Simulation summary

Q: What does LDA give for V7Cr in I4/mmm?
A: The density of electronic states g(E) within roughly 0.2 eV on either side of the Fermi level is 1.617 states/eV per atom.